Computed values

- orthorhombic Zr3WRu2Si3 (#38), +1.5% biaxial strain parallel to (100): GGA-PBEsol cell length a 3.440 Å, b-axis length 11.96 Å, unit cell dimension c 7.015 Å, ρ 8.562 g/cm^3, ⟨d_NN⟩ 2.576 Å, minimum first-shell distance around Ru 2.420 Å
- CuNiO4, freestanding sheet: LDA calculated bandgap energy 0.00 eV
- monoclinic GeSiN2O (#9), +1.5% biaxial strain parallel to (100): LDA calculated bandgap energy 3.54 eV
- hcp cobalt: GGA-PBEsol ρ 9.483 g/cm^3, ⟨d_NN⟩ 2.435 Å, cell length a 2.452 Å, unit cell dimension c 3.962 Å, average nearest-neighbor distance at the 12-coordinate Co site 2.444 Å [expt.: density 8.9 g/cm³ (α, hcp, 293 K), a = 2.502, c = 4.061 Å (α, hcp, 298 K)]
- tetragonal ordered Cs0.5Na0.5TaO3 (#123): SevenNet-l3i5+D3(BJ) (machine-learned potential) formation energy per atom -2.57 eV atom⁻¹
- Heusler Co2FeSn: PET-OMat-S (machine-learned potential) longitudinal wave velocity of the polycrystalline aggregate 4.882 km/s, transverse elastic wave velocity in the polycrystal 2.244 km/s, θ_D from elastic constants 316.7 K
- Mg3Zn2O5 (R-3m): rigid-ion Morse (force field) (remark: without LO-TO splitting) highest optical phonon frequency at Γ 713 cm⁻¹
- Ti3Nb3SnSb (R3): GGA-PBEsol ρ 7.807 g/cm^3, ⟨d_NN⟩ 2.671 Å, cell length a 7.406 Å, unit cell dimension c 8.904 Å, average nearest-neighbor distance at the 14-coordinate Ti site 3.030 Å
- hexagonal PdNiSi (#189): LAK electronic DOS in a window of about ±0.2 eV centered on the Fermi energy 0.227 states/eV per atom
- Hf2VPtSi4 (Pm): GGA-PBEsol calculated bandgap energy 0.00 eV
- HfVH3 (Cmcm): GGA-PBEsol electronic DOS in a window of about ±0.2 eV centered on the Fermi energy 0.521 states/eV per atom, near-E_F spin polarization 23.02 %, maximum spin magnetic moment on a single atom 0.725 Bohr magnetons
- Zr2Ga3Al3 (P-4m2): PW91 electronic DOS in a window of about ±0.2 eV centered on the Fermi energy 0.467 states/eV per atom